{"formula": "LiBSe2", "sg": "No. 122", "xc": "r2SCAN", "static relative permittivity": 7.9}